crystal & system & theory & remark & result \\
\hline
gaseous ZrF2(OH)2 & name: difluorodihydroxozirconium & r2SCAN-D4//ωB97X-D3(BJ) & not checked against measurements; the ion is at best metastable & first VDE of the corresponding monoanion 1.19 eV \\
hcp Ru(0001) / 3 atomic planes of Ta-terminated rock-salt TaN(111) / fcc Rh(111) junction & listed from the bottom up, matched at 4:3:4 surface cells, strained by up to 0.3%, each crystal's close-packed rows turned from the last one's by 30° then 30° & r2SCAN meta-GGA & this method missed its lab check; an idealized interface; it has moments that may be an artifact & Dupré work of adhesion W$_{A}$ between TaN and the Ru beneath it 5.98 J/m2; work of adhesion per unit area of the upper Rh to the TaN 6.04 J/m2 \\